First-principles data

[HSE06-D3(BJ)//r²SCAN+rVV10] Si(100)-(2×1), with one H on each dimer atom, etch step (*Si)2(*SiH)SiF + HF(g) → (*Si)(*SiH)SiF2 + *SiH (HF breaking the Si-Si back bond; biaxially strained by +2%), 1.23 nm² cell (remark: r2SCAN+rVV10 missed its lab check on barriers): ΔE‡ relative to the adsorbed reactants = 1.67 eV, transition-state energy relative to the separated reactants = 1.34 eV, activation energy of the reverse reaction = 2.07 eV
[r²SCAN+rVV10] bare (100) face of TiN, reaction HfCp2Cl2 → C10H9Cl2Hf* + H* (by C-H scission, with the H going to the surface's N; HfCp2Cl2 = dichlorobis(cyclopentadienyl)hafnium), A = 1.16 nm² per cell (remark: this method missed its lab check on barriers): transition-state energy relative to the adsorbed state = 0.84 eV, transition-state energy relative to the separated reactants = -0.49 eV
[rev-vdW-DF2//r²SCAN+rVV10] amorphous SiO₂ with an areal OH density of 4.1 groups/nm², reaction O-H* + O-ZnMe* → (O)2Zn* + CH4 (later ligand exchange; following O-H* + ZnMe2 → O-ZnMe* + CH4; the grafted Zn is bonded to one O of the surface), A = 1.45 nm² per surface cell (remark: r2SCAN+rVV10 missed its lab check on barriers; may be largely strain; one patch of a glass that a learned potential made): E_act = 1.29 eV, backward barrier from the adsorbed products = 1.25 eV
[RPBE//r²SCAN+rVV10] hydroxylated α-Al₂O₃(0001) with 15.3 bridging OH/nm², reaction O-H* + HfBr4 → O-HfBr3* + HBr (first ligand exchange), A = 1.37 nm² per surface cell (remark: r2SCAN+rVV10 missed its lab check on barriers; a lower path may exist): forward reaction barrier from the adsorbed state = 1.36 eV, transition-state energy relative to the separated reactants = 0.81 eV, backward barrier from the adsorbed products = 1.13 eV
[rev-vdW-DF2//r²SCAN+rVV10] β-Si3N4(0001) with 6.0 NH2 and 6.0 NH per nm², etch step (*N)2(*NH)SiBr + HF(g) → (*N)2SiBrF···*NH2 (HF adding across the Si-N back bond (to *NH)), 1.50 nm² cell (remark: r2SCAN+rVV10 missed its lab check on barriers; a higher saddle may lie on the way): ΔE‡ relative to the adsorbed reactants = 1.39 eV, transition-state energy relative to the separated reactants = 0.73 eV
[r²SCAN+rVV10] a-Ta₂O₅ slab with 4.7 surface OH per nm², reaction O-H* + Ru(dmpd)2 → O-Ru(dmpd)* + Hdmpd (Ru(dmpd)2 = bis(2,4-dimethylpentadienyl)ruthenium), A = 1.27 nm² per cell (remark: this method missed its lab check on barriers; a higher saddle may lie on the way; one patch of a glass that a learned potential made; the slab has a lower form): transition-state energy relative to the adsorbed state = 0.60 eV, transition-state energy relative to the separated reactants = -0.80 eV
[optB88-vdW//r²SCAN+rVV10] Cu native-oxide surrogate, Cu₂O(100) with 5.6 bridging OH per square nanometer, reaction [C4H9O3P]H* + MoCl5 → [C4H9O3P]MoCl4* + HCl at a full inhibitor layer of butylphosphonic acid (bound by BuPO3H2 + OH* → PC4H10O3* + H2O; 5.6 per nm²), less one molecule per cell,, A = 1.43 nm² per cell (remark: not checked against measurements; from a constrained structure, not a true saddle; its electronic state is in doubt; the adsorbed precursor is ionized, so this holds only at about one per cell; the reference layer relaxed to a lower form; the true top may be higher): transition-state energy relative to the adsorbed state = 2.16 eV
[rev-vdW-DF2//r²SCAN+rVV10] a-HfO₂ slab with 6.7 surface OH per nm², reaction O-H* + WF6 → O-WF5* + HF, A = 1.19 nm² per cell (remark: r2SCAN+rVV10 missed its lab check on barriers; a higher saddle may lie on the way; a lower path may exist; includes a rearrangement of the surface; one patch of a glass that a learned potential made): transition-state energy relative to the adsorbed state = 1.01 eV